Computed values

compound; case; functional; remark; net growth per cycle (GPC) of Ru at 300 °C [atoms/nm²]
Ru(cymene)(chd)/N2H4 thermal ALD process for Ru on Ru(10-15); doses: 10 Pa for 2 s then 100 Pa for 10 s, with 5 s purges, chd: 1,3-cyclohexadiene, cymene: p-cymene; a mean-field microkinetic model on rev-vdW-DF2 (worse than guessing on published processes); "this model missed its lab check; every site acts as a step edge in the model; the precursor already loosens a ligand as it lands; the model has no sink for the precursor's carbon, so any that stays limits growth; by-products leave only because the model's crowding weakens their binding; self-limited growth, with solid C favoured"; 30